Relaxed structures from a DFT study of an ordered monolayer of the amine C4H11N (R-NH2 → RNH2*, R = butyl) on bare Ni(111)

They can include metastable forms, forms that only their symmetry keeps from distorting, and reference structures, such as a clean host or a free molecule. Many lattices were held, and may come from another functional. Learned potentials proposed many of the starting structures, and made any amorphous part.

A slab (8 C, 22 H, 2 N and 28 Ni atoms, net moment 17.5 μB), relaxed in rev-vdW-DF2 with the first 14 atoms held:
60
Lattice="-8.576 -2.122 0 0 -4.244 0 0 0 30" pbc="T T F"
Ni -6.126 -4.951 1
Ni -3.675 -4.951 1
Ni -7.351 -2.829 1
Ni -4.901 -2.829 1
Ni -2.45 -2.829 1
Ni 0 -2.829 1
Ni -1.225 -0.707 1
Ni -7.351 -5.659 3.001
Ni -6.126 -3.537 3.001
Ni -3.675 -3.537 3.001
Ni -1.225 -3.537 3.001
Ni -4.901 -1.415 3.001
Ni -2.45 -1.415 3.001
Ni 0 -1.415 3.001
Ni -8.575 -6.354 5.039
Ni -7.367 -4.255 5.035
Ni -4.904 -4.229 5.039
Ni -2.449 -4.25 4.986
Ni -6.117 -2.133 5.031
Ni -3.69 -2.129 5.022
Ni -1.214 -2.127 5.025
Ni -6.131 -4.959 6.982
Ni -3.653 -4.954 6.976
Ni -7.351 -2.832 6.992
Ni -2.456 -2.847 6.971
Ni -1.245 -0.71 6.988
Ni -4.897 -2.856 7.2
Ni -0.001 -2.836 7.199
H -4.297 -1.602 9.124
N -0.307 -2.755 9.239
N -4.787 -2.506 9.223
H -1.19 -2.217 9.233
H -0.538 -3.713 9.533
H -5.751 -2.293 9.505
H -7.62 -3.283 9.633
H -3.21 -3.775 9.743
H -6.958 -4.86 10.053
C -7.878 -4.25 10.111
C -4.109 -3.346 10.228
H -4.778 -4.187 10.472
H -3.013 -1.779 11.217
C -3.733 -2.573 11.491
C -8.311 -4.046 11.562
H -0.636 -1.279 11.584
H -6.882 -2.472 11.928
H -4.63 -2.054 11.881
H -0.041 -2.892 12.004
H -2.229 -3.943 12.211
H -6.32 -4.078 12.403
C -7.206 -3.415 12.41
C -3.142 -3.449 12.593
H -3.851 -4.263 12.825
H -2.09 -1.878 13.692
C -7.621 -3.133 13.853
C -2.818 -2.684 13.875
H -8.491 -2.456 13.893
H -3.727 -2.222 14.296
H -7.9 -4.062 14.376
H -6.804 -2.662 14.422
H -2.397 -3.35 14.646

A slab (8 C, 22 H, 2 N and 28 Ni atoms, net moment 17.6 μB), relaxed in rev-vdW-DF2 with the first 14 atoms held:
60
Lattice="-8.576 -2.122 0 0 -4.244 0 0 0 30" pbc="T T F"
Ni -6.126 -4.951 1
Ni -3.675 -4.951 1
Ni -7.351 -2.829 1
Ni -4.901 -2.829 1
Ni -2.45 -2.829 1
Ni 0 -2.829 1
Ni -1.225 -0.707 1
Ni -7.351 -5.659 3.001
Ni -6.126 -3.537 3.001
Ni -3.675 -3.537 3.001
Ni -1.225 -3.537 3.001
Ni -4.901 -1.415 3.001
Ni -2.45 -1.415 3.001
Ni 0 -1.415 3.001
Ni -7.353 -4.231 5.046
Ni -4.904 -4.249 5.007
Ni -2.45 -4.243 5.012
Ni -8.564 -2.13 5.043
Ni -6.144 -2.131 5.047
Ni -3.679 -2.122 5.012
Ni -1.225 -2.125 5.006
Ni -3.677 -4.959 7.017
Ni -6.11 -4.945 6.999
Ni -4.883 -2.837 7.004
Ni -2.451 -2.832 7.02
Ni -0.022 -2.824 6.994
Ni -1.248 -0.714 7.009
Ni -7.351 -2.826 7.228
N -7.478 -2.746 9.244
H -3.224 -2.936 9.348
H -8.285 -2.123 9.401
H -5.92 -5.612 9.546
H -7.78 -3.675 9.565
H -2.452 -4.304 9.773
H -5.511 -3.043 9.929
C -6.306 -2.285 10.034
N -2.947 -3.496 10.17
H -1.125 -2.396 10.585
C -2.086 -2.717 11.062
H -2.626 -1.788 11.31
C -6.616 -2.019 11.504
H -7.412 -5.493 11.581
H -4.923 -4.938 11.725
H -7.025 -2.935 11.975
H -1.11 -4.337 12.109
H -4.615 -2.363 12.208
C -1.776 -3.486 12.343
C -5.367 -1.556 12.259
H -2.72 -3.928 12.716
H -0.243 -2.128 13.054
C -1.152 -2.629 13.442
C -5.637 -5.433 13.717
H -1.854 -1.817 13.701
H -6.393 -4.634 13.798
H -4.721 -5.076 14.215
H -6.01 -2.056 14.288
H -0.056 -4.202 14.49
C -0.799 -3.417 14.702
H -1.692 -3.908 15.123
H -0.379 -2.762 15.482

A slab (8 C, 22 H, 2 N and 28 Ni atoms, net moment 17.5 μB), relaxed in rev-vdW-DF2 with the first 14 atoms held:
60
Lattice="-8.576 -2.122 0 0 -4.244 0 0 0 30" pbc="T T F"
Ni -6.126 -4.951 1
Ni -3.675 -4.951 1
Ni -7.351 -2.829 1
Ni -4.901 -2.829 1
Ni -2.45 -2.829 1
Ni 0 -2.829 1
Ni -1.225 -0.707 1
Ni -7.351 -5.659 3.001
Ni -6.126 -3.537 3.001
Ni -3.675 -3.537 3.001
Ni -1.225 -3.537 3.001
Ni -4.901 -1.415 3.001
Ni -2.45 -1.415 3.001
Ni 0 -1.415 3.001
Ni -4.889 -4.253 5.026
Ni -2.468 -4.258 5.035
Ni -7.367 -4.249 5.032
Ni -0.004 -4.231 5.036
Ni -6.128 -2.128 4.992
Ni -3.675 -2.112 5.027
Ni -1.215 -2.131 5.026
Ni -6.123 -4.961 6.979
Ni -7.331 -2.822 6.994
Ni -4.921 -2.837 6.974
Ni -2.448 -2.831 6.976
Ni -1.228 -0.704 6.987
Ni -8.558 -4.948 7.192
Ni -3.678 -4.936 7.211
N -0.114 -2.736 9.247
H -3.32 -1.94 9.249
N -3.876 -1.073 9.232
H -0.941 -2.122 9.284
H -4.863 -1.367 9.279
H -0.41 -3.677 9.534
H -7.188 -3.447 9.579
H -6.794 -5.092 10.086
C -7.602 -4.337 10.095
H -2.565 -3.934 10.099
C -3.518 -4.433 10.356
H -4.287 -3.644 10.418
C -8.026 -4.002 11.524
H -0.27 -1.134 11.493
H -2.628 -1.737 11.555
C -3.381 -0.936 11.682
H -6.452 -2.562 11.848
H -4.335 -1.451 11.91
H -8.448 -4.901 12.016
H -6.057 -4.197 12.391
C -6.871 -3.449 12.362
H -2.038 -3.772 12.62
C -2.983 -4.295 12.862
H -3.74 -3.503 12.996
C -7.277 -3.081 13.789
H -8.093 -2.339 13.791
H -2.034 -1.591 14.088
C -2.82 -0.822 14.172
H -7.633 -3.966 14.341
H -6.433 -2.652 14.353
H -3.757 -1.333 14.45
H -2.548 -4.396 15.001

A slab (4 C, 11 H, 1 N and 16 Ni atoms, net moment 10.2 μB), relaxed in rev-vdW-DF2 with the first 8 atoms held:
32
Lattice="-2.4503 4.244 0 -4.9006 0 0 0 0 30" pbc="T T F"
Ni -4.901 1.415 1
Ni -2.45 1.415 1
Ni -6.126 3.537 1
Ni -3.675 3.537 1
Ni -3.675 0.707 3.001
Ni -1.225 0.707 3.001
Ni -4.901 2.829 3.001
Ni -2.45 2.829 3.001
Ni -4.902 0.012 5.024
Ni -2.45 0.002 4.995
Ni -6.115 2.117 5.028
Ni -3.683 2.118 5.031
Ni -2.449 1.414 6.989
Ni -6.128 3.54 6.972
Ni -3.679 3.542 6.985
Ni -4.907 1.418 7.186
N -4.77 1.37 9.22
H -3.754 1.255 9.338
H -0.318 0.494 9.516
H -4.879 3.43 9.469
H -6.36 2.557 9.872
C -5.26 2.528 9.991
H -3.748 2.484 11.535
C -4.852 2.55 11.461
H -2.491 0.454 11.597
H -5.252 1.663 11.989
H -6.431 3.885 12.079
C -5.329 3.824 12.155
C -4.907 3.918 13.619
H -3.808 3.88 13.719
H -2.802 0.612 14.082
H -5.321 3.082 14.207

A slab (4 C, 11 H, 1 N and 16 Ni atoms, net moment 9.8 μB), relaxed in rev-vdW-DF2 with the first 8 atoms held:
32
Lattice="-4.9006 0 0 0 -4.244 0 0 0 30" pbc="T T F"
Ni -2.45 -2.829 1
Ni 0 -2.829 1
Ni -3.675 -0.707 1
Ni -1.225 -0.707 1
Ni -3.675 -3.537 3.001
Ni -1.225 -3.537 3.001
Ni -2.45 -1.415 3.001
Ni 0 -1.415 3.001
Ni -2.451 -4.231 5.036
Ni -3.66 -2.128 5.032
Ni -1.236 -2.127 5.025
Ni -4.9 -0.005 4.995
Ni -0.001 -2.833 6.979
Ni -3.69 -0.707 6.992
Ni -1.213 -0.707 6.989
Ni -2.456 -2.819 7.193
N -2.3 -2.931 9.228
H -1.56 -3.645 9.302
H -3.999 -4.111 9.48
H -1.891 -2.04 9.537
C -3.481 -3.301 10.033
H -4.167 -2.435 10.023
H -2.493 -0.385 11.422
C -3.166 -3.748 11.457
H -0.089 -0.635 11.67
H -2.606 -2.958 11.995
C -4.43 -4.109 12.236
H -0.191 -3.224 12.279
H -3.524 -1.278 13.629
C -4.147 -0.369 13.65
H -3.607 -3.854 14.24
H -0.175 -0.611 14.189

A slab (4 C, 11 H, 1 N and 16 Ni atoms, net moment 10.2 μB), relaxed in rev-vdW-DF2 with the first 8 atoms held:
32
Lattice="-2.4503 4.244 0 -4.9006 0 0 0 0 30" pbc="T T F"
Ni -4.901 1.415 1
Ni -2.45 1.415 1
Ni -6.126 3.537 1
Ni -3.675 3.537 1
Ni -3.675 0.707 3.001
Ni -1.225 0.707 3.001
Ni -4.901 2.829 3.001
Ni -2.45 2.829 3.001
Ni -4.902 0.012 5.03
Ni -2.45 0 4.996
Ni -6.12 2.12 5.029
Ni -3.69 2.116 5.032
Ni -2.452 1.412 6.978
Ni -6.119 3.548 6.99
Ni -3.671 3.539 6.989
Ni -4.883 1.416 7.195
H -6.063 2.068 9.15
N -5.223 1.47 9.207
H -0.647 0.523 9.436
H -3.638 2.727 9.749
H -2.762 0.464 10.083
C -4.289 1.974 10.235
C -3.439 0.876 10.853
H -4.857 2.478 11.038
H -4.095 0.042 11.169
H -2.04 2.252 11.752
C -2.68 1.409 12.071
H -3.519 4.186 12.134
C -1.827 0.377 12.8
H -3.41 1.836 12.781
H -4.897 3.794 13.187
H -1.302 0.826 13.659

A slab (4 C, 11 H, 1 N and 20 Ni atoms, net moment 12.6 μB), relaxed in rev-vdW-DF2 with the first 10 atoms held:
36
Lattice="-6.1257 2.122 0 0 -4.244 0 0 0 30" pbc="T T F"
Ni -2.45 -2.829 1
Ni 0 -2.829 1
Ni -3.675 -0.707 1
Ni -1.225 -0.707 1
Ni -4.901 1.415 1
Ni -1.225 -3.537 3.001
Ni -4.901 -1.415 3.001
Ni -2.45 -1.415 3.001
Ni 0 -1.415 3.001
Ni -3.675 0.707 3.001
Ni -0.004 -4.232 5.033
Ni -3.678 -2.122 4.998
Ni -1.215 -2.13 5.037
Ni -4.917 -0.006 5.03
Ni -2.454 0.001 4.998
Ni -2.474 -2.831 7.001
Ni -3.663 -0.711 6.994
Ni -1.246 -0.705 6.982
Ni -4.889 1.415 6.978
Ni -0.009 -2.821 7.18
H -5.025 -1.28 9.231
N -5.95 -0.826 9.201
H -1.272 -0.221 9.292
H -5.829 0.12 9.581
H -2.351 -2.225 9.715
C -0.826 -3.717 9.979
H -3.524 0.009 10.391
C -1.921 -2.83 10.541
H -0.335 -0.013 10.81
C -3.018 0.577 11.194
H -1.486 -2.129 11.279
H -4.454 -2.037 11.368
H -2.562 -0.175 11.863
C -4.028 -2.843 11.985
H -4.858 0.776 12.357
H -3.555 -2.366 12.859

A slab (4 C, 11 H, 1 N and 20 Ni atoms, net moment 12.6 μB), relaxed in rev-vdW-DF2 with the first 10 atoms held:
36
Lattice="-6.1257 2.122 0 0 -4.244 0 0 0 30" pbc="T T F"
Ni -2.45 -2.829 1
Ni 0 -2.829 1
Ni -3.675 -0.707 1
Ni -1.225 -0.707 1
Ni -4.901 1.415 1
Ni -1.225 -3.537 3.001
Ni -4.901 -1.415 3.001
Ni -2.45 -1.415 3.001
Ni 0 -1.415 3.001
Ni -3.675 0.707 3.001
Ni -3.691 -2.131 5.031
Ni -1.23 -2.121 5.002
Ni -4.906 0.013 5.036
Ni -2.45 0 4.999
Ni -6.118 2.117 5.039
Ni -2.441 -2.837 7.001
Ni -0.024 -2.826 6.992
Ni -3.665 -0.707 6.972
Ni -1.249 -0.715 7.012
Ni -4.913 1.404 7.177
N -4.877 1.583 9.193
H -4.375 -1.77 9.263
H -3.525 0.006 9.404
H -5.85 1.759 9.473
C -4.236 0.56 10.051
H -2.329 -1.61 10.163
H -1.558 -3.173 10.258
H -5.027 -0.134 10.374
C -2.151 -2.453 10.857
C -3.478 1.13 11.248
H -4.118 -2.395 11.796
H -0.469 -1.39 11.776
H -3.273 0.304 11.953
C -1.352 -1.981 12.07
H -1.001 -2.835 12.672
H -1.965 -1.346 12.731

A slab (4 C, 11 H, 1 N and 20 Ni atoms, net moment 12.6 μB), relaxed in rev-vdW-DF2 with the first 10 atoms held:
36
Lattice="-6.1257 2.122 0 0 -4.244 0 0 0 30" pbc="T T F"
Ni -2.45 -2.829 1
Ni 0 -2.829 1
Ni -3.675 -0.707 1
Ni -1.225 -0.707 1
Ni -4.901 1.415 1
Ni -1.225 -3.537 3.001
Ni -4.901 -1.415 3.001
Ni -2.45 -1.415 3.001
Ni 0 -1.415 3.001
Ni -3.675 0.707 3.001
Ni -3.681 -2.11 5.04
Ni -1.229 -2.123 5.003
Ni -4.891 -0.009 5.044
Ni -2.468 -0.006 5.039
Ni -0.005 -0.002 5.004
Ni -2.444 -2.827 6.996
Ni -0.025 -2.833 7.006
Ni -1.217 -0.712 7.008
Ni -4.921 1.415 6.995
Ni -3.686 -0.702 7.203
N -3.562 -0.78 9.235
H -2.797 -1.457 9.372
H -5.2 -2.051 9.492
H -3.198 0.133 9.539
H -5.512 -0.361 9.865
C -4.768 -1.167 9.998
C -4.523 -1.466 11.474
H -3.774 -2.28 11.564
H -0.149 -0.597 11.622
H -4.083 -0.584 11.979
H -0.415 -3.17 12.127
C -5.815 -1.882 12.182
C -5.601 -2.289 13.638
H -4.898 1.109 13.712
H -0.417 -0.472 14.119
H -5.179 -1.458 14.226
